DFT results

1. amorphous La₂₄.₈Al₁₅.₈O₅₆.₄N₃: r2SCAN+rVV10 (remark: a learned potential made the glass) mass per unit volume 5.33 g cm⁻³
2. amorphous AlN, molybdenum dopant on an aluminum site, arithmetic mean over sites: HSE06 (remark: this method missed its lab check in oxides; a learned potential made the glass) vertical defect level above E_v, charge state +1 to 0 3.01 eV, vertical (Franck–Condon) +1 → 0 transition level below the CBM 0.54 eV, vertical defect level above E_v, charge state 0 to +1 0.99 eV, vertical (Franck–Condon) 0 → +1 transition level below the CBM 2.53 eV, vertical defect level above E_v, charge state -1 to 0 1.82 eV, vertical (Franck–Condon) -1 → 0 transition level below the CBM 1.70 eV
3. amorphous lanthanum silicon aluminum oxide (La₀.₅Si₀.₂₈Al₀.₂₂O₁.₆₄): r2SCAN (remark: a learned potential made the glass) E_form -3.391 eV atom⁻¹
4. amorphous Se-Sb (38 at.% Sb, balance Se): r2SCAN+rVV10 (remark: a learned potential made the glass) mass per unit volume 5.25 g cm⁻³